First-principles data

| compound | space group | system | functional | remark | result |
|---|---|---|---|---|---|
| reaction Co(acac)3* → Co(acac)2* + acac* on Co/Si-terminated CoSi(100) | - | acac: acetylacetonate | optB88-vdW//rev-vdW-DF2 | this method puts whole depositions too far uphill | reaction energy at infinite separation of the adsorbed species -1.61 eV |
| bulk ZnCl$_{2}$ crystal | Pna21 | etch reaction ZnCl2(s) + THF(g) → ZnCl2(THF)(g) | r2SCAN+rVV10 | - | overall reaction energy per removed atom 0.75 eV |
| amorphous mixed oxide of indium, gallium and zinc in the atomic proportions 2:1:1 | - | O atom (bonded to 3 In and 1 Ga; to 2 In, 1 Ga and 1 Zn without the defect; 2.55 Å from the defect) at an O vacancy holding two H (charge 0; as two H on metals; the missing O was bonded to 3 In and 1 Zn; nearest metals In at 2.0 Å, In at 2.2 Å, In at 2.3 Å, Zn at 3.1 Å and Ga at 3.6 Å) | LAK on r2SCAN geometries | such values missed their lab check; a learned potential made the glass | ¹⁷O quadrupole coupling constant (C_Q) 2.23 MHz |
| gas-phase reaction [W(OEt)5]2 → 2 W(OEt)5 | - | - | ωB97M-V//PBE0-D3(BJ) | not checked against measurements; a ground state's spin is unsure | dissociation enthalpy (T = 298 K) 168.9 kJ/mol; Gibbs energy change on reaction at 298 K and 1 bar 94 kJ/mol; Gibbs energy change on reaction at 500 K and 1 bar 45 kJ/mol; Gibbs energy change on reaction at 700 K and 1 bar -3 kJ/mol |
| the reaction Mo(PF3)2* → Mo(PF3)* + PF3* on Si-terminated tetragonal MoSi2(112) | - | - | harmonic transition-state theory on r2SCAN+rVV10//rev-vdW-DF2 | the same calculation in rev-vdW-DF2 missed its lab check on barriers | log10 of the forward rate constant in s⁻¹ at 200 °C -2.6; log10 of the forward rate constant in s⁻¹ at 300 °C 0.3; log10 of the forward rate constant in s⁻¹ at 400 °C 2.4; common logarithm of the rate constant of the back reaction in s⁻¹ per site, at 300 °C and unit coverages 12.3 |
| first transition state in the aqueous cleavage of the Si-C bond of Si(OH)3-CH3 (a cluster model of a low-k organosilicate) by HF with H3O⁺ | - | 3 further explicit waters, etchant at 1 mol/L, its parts already together, associative path; at this point: Si-F forms and 3 H transfers | B3LYP-D4/C-PCM | - | Si–C(leaving group) distance 1.855 Å; imaginary frequency magnitude 181 cm-1; length of the forming Si–F bond 2.184 Å; entering group–reaction centre–leaving group angle 85 ° |
| an O vacancy near the interface of HfO2/SiO2 on Si(110) | - | 1.0 Å into the amorphous SiO2 from interface 2, the first interface of SiO2 with HfO2, at a site bonded to 2 Hf + 1 Si | HSE | one site in one model | total spin moment in charge state +2 0.00 μ_B; shortest Si-Hf distance across the vacancy in charge state +2 2.94 Å |
| tetragonal (P42/nmc) ZrO2 with Y on 6.25% of the cation sites and Nb on 6.25% of the cation sites | - | stress-free, one quasi-random Zr28Y2Nb2O64 cell | HSE | not checked against measurements | calculated electronic band gap (counting any defect levels) 5.0 eV |
| bare W(110) slab | - | C atom (bonded to 3 H and Si; one of 3 alike) of intact adsorbed SiMe3(OMe), coverage 0.88 × 10¹⁴ cm⁻² | PBEsol ΔSCF on r2SCAN+rVV10 geometries | not checked against measurements; the hole is probably overscreened in this small cell; a charge-transfer final state, so the main line may lie higher | core-level C 1s binding-energy shift (relative to C bonded to 3 H and Si in gaseous SiMe3(OMe), after adding the adsorbate-free surface's work function) 0.26 eV |
| two-atom system of uncharged Ne and Sn in free space | - | lowest state found, referenced to the free atoms | scalar-relativistic r2SCAN | not checked against measurements | energy relative to the separated atoms at R = 1.8 Å 2.516 eV; energy relative to the separated atoms at R = 2 Å 1.101 eV; energy relative to the separated atoms at R = 2.2 Å 0.469 eV; energy relative to the separated atoms at R = 2.4 Å 0.183 eV; energy relative to the separated atoms at R = 2.6 Å 0.057 eV; energy relative to the separated atoms at R = 2.8 Å 0.004 eV |
| vapor-phase conversion of SnCl$_{4}$ and SiH$_{3}$ into SnCl$_{3}$ and SiH$_{3}$Cl by an abstraction mechanism | - | - | PBE0-D3(BJ)//ωB97X-D3(BJ) | the same calculation in ωB97M-V missed its lab check on activation energies | enthalpy of activation at 298 K (doublet pathway, from separated reactants) -6.2 kJ/mol |
| asymmetric 61.9° grain boundary (1 -5 5)/(-7 -1 1) (Σ17) in fcc Rh | - | - | RPBE | not checked against measurements | grain-boundary energy γ$_{GB}$ 0.96 J/m² |